Computed values

Q: What does MACE-MPA-0 (machine-learned potential) give for RuInO4 (P2/c) (remark: not the ground state)?
A: The mean atomic volume is 12 Å³/atom.

Task: estimate the SCAN+rVV10 result for the Pb_Hg defect in zinc blende HgS (3.7% Pb) (remark: doubtful).
Answer: net spin magnetic moment per cell 0.250 μ_B and maximum local spin moment 0.038 μ_B

Task: estimate the PBEsol result for a neutral Pd vacancy (site 3 of 3) in Pd3NiSi4 (Pm) (32-atom cell, from the pure elements).
Answer: E_form 2.1 eV

Task: estimate the HSE06 result for the Sb_Sn defect in Cu10Sn3 (P6_3/m) (1 in 6).
Answer: electronic density of states near the Fermi level (within about 0.4 eV) 0.174 states/eV per atom

Q: What does r2SCAN give for a neutral O vacancy in Hg2Zn2OF6 (Fd-3m) (44-atom cell, from the pure elements)?
A: The E_form is 2.0 eV.

Q: What does PBEsol give for K3Cd3OCl8 (P1) (middle pair) (remark: doubtful: the cells may differ in a second way, such as a distortion that only some of them made, so their differences needn't come from the stated change)?
A: The energy change ΔE on forming the pair from isolated defects is -0.026 eV.

Task: estimate the r2SCAN result for Tl2HgSe2 (Pbam).
Answer: lattice parameter a 6.397 angstrom, b-axis lattice constant 11.59 angstrom, density 8.104 g/cm^3, average nearest-neighbor distance 2.742 angstrom and mean separation ⟨d⟩ between mercury and its 2 closest neighbors 2.468 angstrom

Q: What does r2SCAN give for the V_N⁰ defect in ZnTa2N4 (Fd-3m) (28-atom cell)?
A: The avg. 1NN radial relaxation around the defect (+ outward, − inward) is 0.025 angstrom and the max. displacement of host atoms is 0.217 angstrom.

Task: estimate the r2SCAN result for a thin (001)-oriented layer of V4Pd5 (about 7 Å thick).
Answer: electronic density of states near the Fermi level (within about 0.2 eV) 0.950 states/eV per atom

Q: What does AM05 give for Sc2AuGa3 (11-20) (P3m1) (6.5 Å film)?
A: The vacuum work function is 4.0 eV.

Q: What does EV93 give for TiVN (11-20) (P3m1) (7.2 Å film)?
A: The vacuum work function is 2.9 eV.

Task: estimate the MACE-MPA-0 (machine-learned potential) result for a neutral N vacancy (site 2 of 3) in Ti7CN6 (C2/m) (42-atom cell, from the pure elements).
Answer: E_form 2.7 eV

Task: estimate the HSE06 result for ordered La2Br2.5Cl0.5 (010) (C2/m) (4.0 Å film) (remark: doubtful: this k-mesh is coarse for a metal).
Answer: ionization potential 2.8 eV

Task: estimate the AM05 result for the N_O defect in cubic CdO2 (1 in 16).
Answer: net spin magnetic moment per cell 1 μ_B and maximum local spin moment 0.329 μ_B

Task: estimate the PBEsol result for the (101) surface of Ti4FeNi (P4/mmm) (11.3 Å film).
Answer: electronic density of states near the Fermi level (within about 0.2 eV) 1.029 states/eV per atom

Task: estimate the N12 result for PdNi5 (11-20) (P-6m2) (3.8 Å film).
Answer: computed energy gap 0.0 eV

Q: What does r2SCAN give for the F_i⁰ defect in Li3TaSSe3 (R3m) (32-atom cell)?
A: The max. displacement of host atoms is 1.239 angstrom.

Q: What does HSE06 give for Sc2Zr2N3 (001) (C2/m) (10.9 Å film)?
A: The electronic density of states near the Fermi level (within about 0.2 eV) is 0.386 states/eV per atom.

Task: estimate the TASK result for Li substituting for Mg in Ca3MgO4 (Pmmm) (1 in 4) (remark: doubtful: the moment doesn't fit the electron count, so bands are partly filled on this k-mesh).
Answer: computed widest DOS gap near the Fermi level EF 5.656 eV and computed E_LUMO − E_HOMO 0.000 eV

Q: What does PBEsol give for Sc4Pd2CuIn (R-3m)?
A: The electronic density of states near the Fermi level (within about 0.4 eV) is 0.780 states/eV per atom.

Q: What does HSE06 give for the Ag_Cu defect in AuCuGa2O4 (P-6m2) (1 in 4)?
A: The computed widest DOS gap near the Fermi level EF is 1.372 eV and the computed E_LUMO − E_HOMO is 1.372 eV.

Task: estimate the TPSS result for the V_Ga⁰ defect (site 1 of 5) in InGa5P4As2 (Pm) (24-atom cell, from the pure elements) (remark: doubtful: it includes the strain energy of another functional's geometry).
Answer: E_form 3.5 eV

Q: What does rVV10 give for a neutral Te-on-Zr antisite in HfZr2NbTe8 (P-1) (24-atom cell, from the pure elements)?
A: The E_form is 3.6 eV.

Task: estimate the r²SCAN+rVV10+SOC result for the V_Tl⁰ defect (site 1 of 2) in Tl2ZnI4 (P2_1) (28-atom cell, from the pure elements) (remark: doubtful: it includes the strain energy of another functional's geometry).
Answer: E_form 2.1 eV

Task: estimate the HSE06 result for Ti6Bi2P (P-62m).
Answer: computed energy gap 0.0 eV

Task: estimate the PBEsol result for Ba2Y2O5 (C2/m).
Answer: computed direct band gap 3.049 eV

Task: estimate the PBEsol result for WNi2Cu (P4/mmm).
Answer: electronic density of states near the Fermi level (within about 0.2 eV) 0.539 states/eV per atom, mean Fermi velocity ⟨vF⟩ 4.445 10⁵ m/s, VRH shear modulus G 94.42 GPa, VRH Young's modulus 249.1 GPa, C11 388.8 GPa and C12 136.3 GPa

Q: What does PET-OMat-S+D3(BJ) (machine-learned potential) give for a neutral Br vacancy (site 1 of 8) in Ca2HfThBr12 (Pmm2) (32-atom cell, from the pure elements)?
A: The E_form is 2.3 eV.

Task: estimate the r²SCAN+D3(BJ)-ATM+SOC result for PtPd4 (110) (I4/m) (13.0 Å film).
Answer: electronic density of states near the Fermi level (within about 0.2 eV) 1.742 states/eV per atom

Task: estimate the r2SCAN result for Pb2SnSTe2 (P-3m1).
Answer: mean atomic volume 31 Å³/atom

Task: estimate the PBEsol result for Hf6InN (11-20) (R-3) (12.6 Å film).
Answer: electronic density of states near the Fermi level (within about 0.2 eV) 0.942 states/eV per atom

Q: What does SCAN0 give for Be3HgS4 (P-43m)?
A: The mean atomic volume is 17 Å³/atom.